First-principles data

With HSE06, we obtain for LiMgH3 [R3c] a computed bandgap of 5.16 eV.
Calculations on ordered RbAuSe1.5S0.5 [Amm2, #38] with HSE06 yield a computed bandgap of 1.87 eV.
Calculations on ordered In0.5Al0.5P0.5Sb0.5 [Pmm2, #25] (under an applied pressure of 1 GPa) with HSE06 yield a computed bandgap of 0.92 eV.
Calculations on MgGa2SiSb4 [I-42m, #121] with LDA (remark: doubtful: the gap is so narrow that the bands may be crossed or inverted) yield a computed bandgap of 0.13 eV.